crystal, space group, case, functional, remark, ΔH_f [eV per atom]
Sr2Ca4SeTe5, C2/m, -, GGA-PBEsol, -, -1.73
SnZnS2, -, ultrathin sheet, r²SCAN+rVV10, -, -0.55
Sr2Ag2Pd2ZnGe3, P2, 2 + 2 superlattice, HSE06 hybrid DFT, -, -0.51
TiSnSe2S2, P2/m, 2 + 2 superlattice, rev-vdW-DF2, -, -0.80
Sc4SbAsS2, R-3m, 1 + 1 superlattice, GGA-PBEsol, -, -1.60
Cu3Ag3In2, R-3m, 1 + 1 superlattice, SG4, -, 0.03
ScTaN2, R3m, -, WC, doubtful: it includes the strain energy of another functional's geometry, -1.97
BiNbO4, Cmc21, -, HSE06 hybrid DFT, -, -2.19
ordered Sn0.5Ge0.5S2, P2221, 2 + 2 superlattice, HSE06 hybrid DFT, -, -0.36
SiTe2, Pa-3, -, r2SCAN meta-GGA, -, 0.26
NaLiTiCrSe4, P2/m, 1 + 1 superlattice, MACE-MPA-0 (machine-learned potential), -, -0.99
MgMnW2O8, P-1, 2 + 2 superlattice, r2SCAN meta-GGA, not the ground state, -2.48